Calculated properties

the surface reaction NbBr$_5$_ad → NbBr$_4$_ad + Br_ad on Si-terminated NbSi$_2$(10$\bar{1}$2) in the presence of 16.9 coadsorbed Nb per nm² (1.53 nm² cell) was studied in RPBE//rev-vdW-DF2 (remark: the surface itself rearranges; counts from the reactant's rearranged layer; the layer is metastable; the clean surface was searched harder than the layer; only an estimate, as no saddle converged; the clean surface's value is doubtful), where its change in apparent activation energy relative to the clean surface, both measured from the gas phase equals -4.00 eV.